CuInSeS (#25) by r2SCAN -> bulk modulus 68 GPa